## clean (111) surface of copper, surface Cu atom (bonded to 9 Cu, and to Ta of the adsorbate; 0.1 Å below the adsorbate-free surface's top heavy atom) beside intact adsorbed TaCl5, adsorbed at a surface density of 1.14 × 10¹⁴ per cm²
r2SCAN+rVV10 results
length of the shortest copper–copper bond: 2.41 Å
maximum Cu–Cu bond length: 2.56 Å
r(Cu_surf–Ta_ads): 2.55 Å